Simulation summary

| compound | system | method | remark | result |
|---|---|---|---|---|
| one N atom replacing one O atom in amorphous In-Ga oxide (In:Ga atomic ratio 1:5) | O site, originally CN = 3 with r(O–Ga) = 1.87, 1.89 Å and r(O–In) = 2.13 Å | HISS | a learned potential made the glass; not checked against measurements, and a related check on crystals missed; a single hole may be bound too weakly; one site in one model | effective correlation energy U -0.10 eV |
| interstitial H near the interface of HfO₂/SiO₂ on Si(110) | 1.7 Å into the amorphous HfO2 from interface 3, the second interface of SiO2 with HfO2, bonded to 1 O at charge +1, bonded to 2 Hf at charge -1 | HSE | one site in one model; this method missed its lab check | defect effective U parameter centered on charge state 0 -4.24 eV |